Simulation summary

crystal	symmetry	system	method	remark	VBM depth below vacuum [eV]
MgZrO₃	R3c, #161	(112̄0) surface plane, O termination above 2 O, from the bulk band edges	r²SCAN	-	7.58
C₈H₈BF₂LiN₂O₄	P2₁/m, #11	(100) surface plane, F (out of C₂F) termination above B, O₂F, 2 C, 2 H, 2 O, 2 H, 2 H, 2 C, Li, 2 C (out of C₂F) and C₂H₂, from the bulk band edges	HSE06	-	9.36
CaScO(BO₃)	Pnma, #62	(110) surface plane, a half-occupied layer of O termination above O, from the bulk band edges	HSE06	-	6.30
Ca3Cu2Zn2As4	P-3m1	(01-13) surface, ending in Zn over As, from the bulk band edges	HSE06	-	3.52
Rb₂HgO₂	I4/mmm, #139	(101) surface plane, Rb termination above O, from the bulk band edges	r²SCAN	-	3.28
SrMnSeO₆	P312, #149	(0001) surface plane, a half-occupied layer of Sr termination above 3 O, from the bulk band edges	HSE06	-	4.73
alpha-Ga₄GeO₈	-	(010) surface plane, Ga₄GeO₈ termination above Ga₄GeO₈, from the bulk band edges	HSE06	-	8.11
TbOCl	P4/nmm, #129	(001) surface plane, Cl termination above Tb, from the bulk band edges	HSE06	4f levels left out	8.36